| Crystal | Case | Functional | Rh Bader charge (ground state) [e] | Final-state Bader charge of Rh, including the core-hole charge [e] | Difference between the highest and lowest initial-state Rh 3d5/2 shifts of like atoms [eV] |
|---|---|---|---|---|---|
| bare Rh(111) | surface Rh atom (bonded to 9 Rh, and to Cl and Zr of the adsorbate; 0.1 Å above the adsorbate-free surface's top heavy atom; one of 3 alike) beside intact adsorbed ZrCl4, coverage 1.01 per nm² | r2SCAN on r2SCAN+rVV10 geometries | 0.04 | -0.07 | 0.06 |